Computed values

r²SCAN run on cubic Zr3WN6 (Ia-3, no. 206) finished: atomic volume = 12.5 A^3/atom
r²SCAN run on monoclinic CuCd2GaS4 (Cm, no. 8), (010) facet finished: surface energy γ = 0.33 J m-2
Boltzmann equation in r²SCAN+rVV10 run on triclinic BiAs2S4 (P1, no. 1) finished: Wigner coherence term as a fraction of the total lattice thermal conductivity at 300 K (r2SCAN, Boltzmann transport) = 24.72 %, lattice thermal conductivity anisotropy ratio κ_max/κ_min at 300 K (BTE, r2SCAN) = 1.91, minimum over directions of the lattice thermal conductivity κl at 300 K from r2SCAN Boltzmann transport = 0.45 W m-1 K-1, mean phonon Γ/ω at 300 K (r2SCAN BTE) = 4.38 %, mean κ_lat at T = 300 K obtained by solving the phonon Boltzmann equation with r2SCAN force constants = 0.60 W m-1 K-1
GGA-PBEsol run on monoclinic Fe13Co2 (C2/m, no. 12) finished: average transport spin polarization P (phonon scattering only) = 42 %, maximum current spin polarization in any direction (electron–phonon scattering only) = 46 %, absolute value of the average spin polarisation of the phonon-limited current = 42 %, minimum eigenvalue of the electron-phonon resistivity tensor ρe-ph at 300 K = 8.10 μΩ·cm
phonons at Γ and the response to a field (r²SCAN+rVV10) run on orthorhombic In2Te2S (Imm2, no. 44) finished: ε_static as supplied to AMSET = 12.5, effective polar phonon energy = 20 meV
r²SCAN+rVV10 run on orthorhombic Ti4GaC2 (Cmcm, no. 63) finished: ρ = 5.24 g cm⁻³, signed distance to the hull of all other phases (positive above) = 36 meV per atom, atomisation energy per atom = 6.27 eV per atom, density of states at the Fermi energy = 0.50 per eV per atom
r²SCAN run on orthorhombic AgCd2BS4 (Pmn2_1, no. 31) finished: calculated min. direct gap = 2.02 eV
HSE run on tetragonal Hg3BeS4 (I-42m, no. 121) finished: calculated min. direct gap = 1.39 eV, ρ = 6.87 g cm⁻³, signed distance to the hull of all other phases (positive above) = 33 meV per atom
G0W0 with spin-orbit coupling run on trigonal GaAlN2 (P3m1, no. 156) finished: calculated energy band gap = 4.69 eV
r²SCAN run on orthorhombic Ti3ZnO (Cmcm, no. 63) finished: phonon-limited resistivity at 300 K along the most conductive direction (r2SCAN, with any spin-orbit correction) = 22.76 μΩ·cm
r²SCAN run on orthorhombic SrSc2O4 (Cmcm, no. 63) finished: incompressibility = 155 GPa
r²SCAN run on tetragonal Nb5GaB2 (I4/mcm, no. 140), (001) facet finished: E_vac − EF = 4.62 eV
r²SCAN run on cubic Rb2NaBiF6 (Fm-3m, no. 225) finished: shear modulus μ = 19 GPa, Young's modulus = 50 GPa
r²SCAN run on Ca3SnSe4 (P4/mmm), (111) surface finished: surface energy γ = 0.42 J m-2
r²SCAN+rVV10 run on rhombohedral BaGa (R-3m, no. 166) finished: incompressibility = 20 GPa
r²SCAN run on TiTaC2 (P4/mmm) finished: incompressibility = 305 GPa